Calculations on ZrNH in F4̄3m with rev-vdW-DF2 yield a lowest q = 0 optical phonon frequency ν_opt (minus sign if imaginary) of 338.0 cm⁻¹. With DFT (PBEsol), we obtain for SiGe₄C in P3m1 (at 6 GPa) a lowest q = 0 optical phonon frequency ν_opt (minus sign if imaginary) of 55.04 cm⁻¹. With r2SCAN meta-GGA, we obtain for stannite Cu2HgSnSe4 in I-42m (+1.5% uniaxial strain along [110]) a lowest q = 0 optical phonon frequency ν_opt (minus sign if imaginary) of 35.30 cm⁻¹. With optB86b-vdW, we obtain for Au₂Nb in P6/mmm (at 8 GPa) a lowest q = 0 optical phonon frequency ν_opt (minus sign if imaginary) of 55.54 cm⁻¹. Calculations on RhTa in Cmcm with HSE06 hybrid DFT yield a lowest q = 0 optical phonon frequency ν_opt (minus sign if imaginary) of 103.0 cm⁻¹. With r2SCAN meta-GGA, we obtain for CdB₂O₄ in Cccm (+1.6% [100] uniaxial strain, lateral dimensions fixed) a lowest q = 0 optical phonon frequency ν_opt (minus sign if imaginary) of 45.77 cm⁻¹, a mean clamped-ion dielectric constant of 3.262 and an isotropically averaged refractive index n(λ → ∞) of 1.806. With GFN1-xTB (tight binding), we obtain for Ni₃RuSi₈ in Pm3̄m a lowest q = 0 optical phonon frequency ν_opt (minus sign if imaginary) of -79.52 cm⁻¹. Calculations on Sb₅AlN₃P₃ in P3m1 (at the lattice parameters of In₅AlN₃P₃) with PET-OMat-S (machine-learned potential) yield a lowest q = 0 optical phonon frequency ν_opt (minus sign if imaginary) of -54.77 cm⁻¹.